* ZrMoSi4 [P2]: SevenNet-l3i5 (machine-learned potential) (remark: without LO-TO splitting) maximum zone-center phonon frequency (no LO-TO splitting) 391 cm⁻¹
* HfGeO4 [P-4m2]: GW (G0W0@PBE) calculated energy band gap 2.07 eV
* orthorhombic sodium hydroxide [Pbcm]: DFT (PBEsol) unit-cell edge length a 3.093 angstrom, cell length b 5.999 angstrom, c-axis lattice parameter 6.211 angstrom, crystallographic density Dx 2.305 g/cm3, average nearest-neighbor distance 1.443 angstrom, shortest H nearest-neighbour distance 0.988 angstrom [experiment: NaOH (Cmcm): density = 2.03 g/cm³]
* In4P3N [P-43m]: rVV10 mean atomic volume 23.8 Å³ per atom